Q: What does HSE06 give for CdPb$_5$SeTe$_5$ (P3m1, no. 156)?
A: The average electron effective mass is 0.15 m_e.

Q: What does PBEsol+D3 give for ordered Cd$_{0.125}$Zn$_{0.875}$O (P3m1, no. 156) (+2% biaxial strain in the (11-20) plane)?
A: The computed E$_{gap}$ is 0.22 eV.

Q: What does r2SCAN+rVV10 give for HfSSe (P63mc) (-0.75% uniaxial strain along [1-100])?
A: The length of lattice vector c is 12.24 Å, the density ρ is 6.714 g/cm3, the avg. NN distance r$_{NN}$ is 2.574 Å, the minimum first-shell distance around Se is 2.659 Å, the d$_{max}$ from Se to its first coordination shell is 2.666 Å and the strain averaged over the two transverse directions is 0.148 %.

Q: What does AK13 give for MgTl2SiTeSe3 (Cm)?
A: The average electron effective mass is 0.46 m_e.